Simulation summary

Ni (nickel) (Fm3̄m, No. 225), interstitial carbon (Cᵢ) diffusion, ferromagnetic, CH₄ and H₂ partial pressures of 1 bar each, assuming a dilute solution and no compound formation by PBEsol + harmonic transition-state theory on rescaled RPBE geometries and vibrations (remark: the same calculation in RPBE missed its lab check on diffusivities) → log10 P (permeability in atoms/m/s, T = 100 °C) -15.7, log10 P (permeability in atoms/m/s, T = 400 °C) 4.1
amorphous In-Ga-Zn oxide (In:Ga:Zn = 1:3:2), O atom (bonded to 1 In, 1 Ga and 2 Zn at 1.91 to 2.20 Å), defect-free, quenched sample 7 by r2SCAN with semicore states (remark: such values missed their lab check; a learned potential made the glass) → ¹⁷O quadrupole coupling constant (C_Q) -3.10 MHz
tetragonal magnesium difluoride, S_F center by r2SCAN with HSE06 band edges (remark: a further charge may be stable; this method missed its lab check) → lower end of the stable charge-state range -1 e
CoCl₂/Al(C₂H₅)₃ thermal ALD of CoAl (CoCl₂ dosed first) on Al/Co-terminated CoAl(110), doses: 10 Pa for 2 s then 100 Pa for 10 s, with 5 s purges by a mean-field microkinetic model on rev-vdW-DF2 (worse than guessing on published processes) (remark: this model missed its lab check; growth from the precursor alone may be false; rests on which adsorbates are assumed to crowd each other; the precursor would condense; the film may be impure; by-products leave only because the model's crowding weakens their binding; a dose's limit may be the assumed depth at some temperatures; near this end, growth may be false, as a reactant would probably just condense) → lowest deposition temperature within the ALD window, scanned from 50 to 400 °C 150 °C, upper temperature limit of the ALD window (scanned from 50 to 400 °C) 150 °C
HCOOH(ads) on Ru(0001) with an initial EtCp coverage of 1.9 per nm², slab cell with a surface area of 1.59 nm² by optB88-vdW//rev-vdW-DF2 (remark: the same calculation in rev-vdW-DF2 missed its lab check on clean surfaces; the clean surface's cell may differ in width) → change in adsorbate binding energy from the clean surface (positive = weakened, negative = strengthened) 0.02 eV
BPSG dielectric containing three boron and two phosphorus atoms per 14 silicon atoms (represented by Si₂₈B₆P₄O₇₅), reaction P-O + H2O → P-OH + H-O of one molecule with one P-O bond, at one 1.58 Å bond selected for low product energy, attacked P coordinated by 4 O, leaving O by 1 P and 1 Si, P–O–Si angle 122° by transition-state theory on r2SCAN+rVV10 (remark: not checked against measurements; the glass is a bond-switching model; other bonds change too; no tunnelling or back reaction) → log10 of the pre-exponential factor in s⁻¹ at 900 °C, including the zero-point contribution 11.7
clean Mo(110) surface, MoCl5 adsorbed on a full inhibitor layer of 1,2,4-triazole (bound by triazole → C2H3N3*; 2.6 per nm²), in-plane cell area 1.54 nm² by r2SCAN+rVV10 (remark: not checked against measurements) → energy of molecular adsorption, with negative values meaning bound -2.83 eV
gas-phase reaction BF2(OH) → BF(OH) + F by r2SCAN-D4//PBE0-D3(BJ) (remark: not checked against measurements) → bond dissociation enthalpy at 298 K 687.1 kJ mol⁻¹
the gas-phase dissociation MoH(CO)4⁺ → MoH(CO)3 + CO⁺ by ωB97M-V//ωB97X-D3(BJ) (remark: not checked against measurements) → dissociation energy at 0 K 8.50 eV
silver interstitial in amorphous Ru₇₀Ta₃₀, starting positions at the largest voids, after relaxation, mean over sites by PBEsol on r2SCAN geometries (remark: the same calculation in r2SCAN missed its lab check; a learned potential made the glass; single hops understate the barrier to diffusion) → single-hop diffusion barrier, easiest hop 1.86 eV
amorphous In-Ga oxide (In:Ga = 2:1), In atom (bonded to 5 O; 2.77 Å from the defect) at an O vacancy holding two H (charge 0; as two H on metals; the missing O was bonded to 4 In; nearest metals In at 2.1 Å, In at 2.2 Å, In at 2.6 Å, In at 2.6 Å and In at 3.5 Å) by r2SCAN (remark: such values missed their lab check, which had only other elements; a learned potential made the glass) → C_Q(¹¹⁵In) 199 MHz, asymmetry η_Q of the quadrupole coupling tensor 0.50
clean Si(001)-(2×1) with one subsurface Sn atom just below the reaction site, reaction SiH4(g) → SiH3* + H* (dissociative adsorption) at the two atoms of one dimer (bare Si and bare Si), in-plane supercell area 2.36 nm² by transition-state theory on HSE06-D3(BJ)//r2SCAN+rVV10 (remark: r2SCAN+rVV10 missed its lab check on barriers) → log10(k/s⁻¹) from the adsorbed state at 800 °C 10.9, log10(k/s⁻¹) from the adsorbed state at 1000 °C 11.1
α-germanium, P_Ge center, +1 charge state, 1 × 10²⁰ defects per cm³, excluding phonon scattering by free carriers by PBEsol (partly with r2SCAN force constants) + T-matrix and Boltzmann transport (remark: the same calculation in r2SCAN missed its lab check on dopants that give free carriers; the host's gap nearly or wholly closes in this functional) → ⟨τ_ph-def⁻¹⟩ at 0.5 THz (mass difference only) 0.0045 ns⁻¹, ⟨τ_ph-def⁻¹⟩ at 1 THz (mass difference only) 0.078 ns⁻¹, ⟨τ_ph-def⁻¹⟩ at 1.5 THz (mass difference only) 0.57 ns⁻¹, ⟨τ_ph-def⁻¹⟩ at 2 THz (mass difference only) 3.7 ns⁻¹, ⟨τ_ph-def⁻¹⟩ at 3 THz (mass difference only) 16 ns⁻¹, ⟨τ_ph-def⁻¹⟩ at 4 THz (mass difference only) 3.5 ns⁻¹
cation-codoped polar orthorhombic HfO₂ containing Gd (12.5% of cation sites) and Ta (12.5% of cation sites), zero pressure, single Hf₂₄Gd₄Ta₄O₆₄ SQS realization, uniform (no nucleation or domain walls) switching via Pbcm with through-plane O displacement past the cations by r2SCAN+rVV10 (remark: this method missed its lab check; real films switch at far lower fields) → ideal coercive field from the steepest point of the switching energy profile, forward 16.4 MV/cm, intrinsic switching field from the maximum slope of the energy path, backward 17.1 MV/cm
cation-codoped polar orthorhombic ZrO₂ containing Sc (6.25% of cation sites) and V (6.25% of cation sites), relaxed lattice parameters and positions (zero stress), one Zr₂₈Sc₂V₂O₆₄ SQS, no configurational averaging by r2SCAN+rVV10 → mean static relative permittivity at constant strain 32.2, ε_a at fixed strain (static, long axis) 24.3, clamped static relative permittivity along b 33.4, static dielectric tensor component ε_33 at fixed strain, with 3 along the polar axis c 38.9
zinc-blende GaP (F-43m), Zn on Ga's site, with the pure elements as reservoirs by rev-vdW-DF2 with HSE06 band edges (remark: not checked against measurements) → defect formation energy E^f for a mid-gap Fermi level 0.21 eV, ground-state defect charge for E_F − E_V = E_g/2 -1 e
Ti-terminated C49 TiSi2(010) / 3.2 O atoms per nm² / Si2-terminated C49 TiSi2(010) junction, written bottom/top, parallel close-packed rows by r2SCAN (remark: an idealized interface) → Bader charge per area on the O (positive = electron loss) -4.6 e/nm²
wurtzite Ga₀.₇₅Sc₀.₂₅N with charge-compensating vacancies on 2.08% of cation sites and 2.08% of N sites, unstressed, one Ga₃₅Sc₁₂N₄₇ SQS, +P to −P along the lowest unconstrained path located, 48 f.u. switched by HSE06 on r2SCAN+rVV10 geometries (remark: not checked against measurements) → activation barrier for ferroelectric switching 81.2 meV per formula unit
MoSi2-type Ti2Zn (I4/mmm), r2SCAN structure by r2SCAN → ⟨v_F⟩ 3.37 ×10⁵ m/s
Cu(C₃H₁₀N₂)(H₂O)⁺ (aq), distorted trigonal planar, singlet, ligand bound by 2 amine N; ligand, in any protonation state: 1,3-diaminopropane by ωB97M-V/SMD//B3LYP-D4 with no outer waters → highest occupied orbital eigenvalue ε_H -8.133 eV, ε_LUMO (orbital may be diffuse) 0.602 eV, ΔG_solv (implicit solvent) -229.5 kJ mol⁻¹, dipole moment about the center of mass 3.04 D
H loss from Si₃H₈* to give SiH₃SiH₂SiH₂* and H* on the Si-terminated (112) facet of tetragonal-phase MoSi₂ already carrying 12.1 O adatoms per nm², slab cell with a surface area of 1.24 nm² by RPBE//rev-vdW-DF2 (remark: the layer has a lower arrangement that the search missed; the surface itself rearranges; may include a further rebuilding of the surface; the saddle is mainly another motion than the bond's breaking; it binds differently on the clean surface) → transition-state energy relative to that on the clean surface, both referenced to the gas phase 0.43 eV
Si–O bond cleavage in Si(OH)F₂-OSiH₃ (a cluster model of SiO₂) by aqueous F⁻ in the presence of NH₄⁺, 1 M pre-complexed etchant, +3 explicit H2O, associative route by LC-ωPBE-D3(BJ)/SMD//B3LYP-D4 (remark: this method missed its lab check) → Gibbs free energy of the reactant complex relative to the separated reactants at 25 °C 10.5 kJ mol⁻¹, G_rel of the 1st TS (forming Si–F bond, 25 °C, zero at separated reactants) 21.4 kJ mol⁻¹, G_rel of the 1st intermediate (adduct, T = 25 °C, referenced to separated reactants) -8.4 kJ mol⁻¹, ΔG‡(TS2) with respect to the separated reactants for Si–O bond formation at 25 °C 24.5 kJ mol⁻¹, Gibbs free energy of the second intermediate (adduct) relative to the separated reactants at 25 °C 16.4 kJ mol⁻¹, ΔG(separated reactants → TS3) at 25 °C with 3 H transfers in TS3 45.8 kJ mol⁻¹
the aqueous equilibrium [Sn(H2O)5]²⁺ + C3H3N2⁻ ⇌ [Sn(C3H4N2)(OH)(H2O)2]⁺ + 2 H2O, ligand, in any protonation state: pyrazole by ωB97M-V/SMD//B3LYP-D4 with no outer waters (remark: this method missed its lab check; the method's mean absolute error on like measurements is 8.1 log units) → log₁₀ K_bind (25 °C) 22.5, standard Gibbs free energy of reaction at 25 °C -128.1 kJ mol⁻¹
a-InGaZnO (In:Ga:Zn = 2:1:1), In atom (bonded to 5 O; 3.36 Å from the defect) at interstitial H (charge +1; as a hydroxyl; nearest metals Zn at 2.3 Å, In at 2.6 Å, In at 2.7 Å, In at 2.9 Å and In at 2.9 Å) by r2SCAN (remark: not checked against measurements; a learned potential made the glass; without the cell's charged background, about 0.2 eV higher per unit of positive charge; with the core hole its sign may differ) → initial-state In 1s core-level shift (CLS) from the mean In binding energy in the defect-free film 0.29 eV, initial-state In 1s core-level binding energy shift relative to the same atom in the defect-free structure -0.01 eV